First-principles data

DFT-PBEsol predicts that Na2ScInBr6 [R3] has an effective mass of electrons of 1.61 m_0.